Calculated properties

The (301) surface of Ti3BO in Pnma was studied in r²SCAN, where its surface formation energy equals 2.5 J m⁻².
Within r²SCAN, the Al<sub>2</sub>Mg<sub>2</sub>N<sub>4</sub>Sr(130) surface in P4/m is found to have a surface formation energy of 1.5 J m⁻².
Within r²SCAN, the (210) surface of K3BiPa2O9 in Cmmm (remark: may be polar) is found to have a surface formation energy of 1.0 J m⁻².
The (110) surface of Rb5Ce2GdS8 in C2/m was studied in r2SCAN+rVV10, where its surface formation energy equals 0.5 J m⁻².
the zinc aluminate spinel(311) surface in Fd-3m was studied in r²SCAN (remark: may be polar), where its surface formation energy equals 2.0 J m⁻².
Within r²SCAN, the aragonite-type neodymium borate(112) surface is found to have a surface formation energy of 1.0 J m⁻².
the indium(III) nitride(11-21) surface in P6<sub>3</sub>mc was studied in r2SCAN+rVV10, where its surface formation energy equals 1.9 J m⁻².
the CaGa<sub>2</sub>Li<sub>2</sub>Rh<sub>2</sub>(10-17) surface in R-3m was studied in r2SCAN+rVV10, where its surface formation energy equals 0.9 J m⁻².
Within PBEsol, the perovskite-type BRh<sub>3</sub>Y(210) surface in Pm-3m is found to have a surface formation energy of 2.5 J m⁻².
the molybdic oxide(100) surface in I23 was studied in r²SCAN, where its surface formation energy equals 0.3 J m⁻².
the AgAlMg<sub>2</sub>Se<sub>4</sub>(101) surface in I-42m was studied in r2SCAN+rVV10, where its surface formation energy equals 0.6 J m⁻².
the Ag<sub>2</sub>SbTh<sub>5</sub>(111) surface in I4/mcm was studied in r2SCAN+rVV10, where its surface formation energy equals 1.4 J m⁻².